DFT results

Zn<sub>2</sub>Cd<sub>2</sub>SeTe<sub>3</sub> (Cm), cell parameters taken from Mg<sub>2</sub>Zn<sub>2</sub>SeTe<sub>3</sub> by r2SCAN → lowest ω<sub>opt</sub>(Γ) (< 0 if imaginary) 30.10 1/cm
TaRh7 (Fm-3m) by HSE06 → lowest ω<sub>opt</sub>(Γ) (< 0 if imaginary) 95.33 1/cm
In4AsSb3 (P3m1) by r2SCAN → lowest ω<sub>opt</sub>(Γ) (< 0 if imaginary) 29.42 1/cm
Si<sub>5</sub>C<sub>3</sub>Ge<sub>2</sub> (I-4m2), +1.6% biaxial strain in (001), no Poisson relaxation by PBEsol → lowest ω<sub>opt</sub>(Γ) (< 0 if imaginary) 75.31 1/cm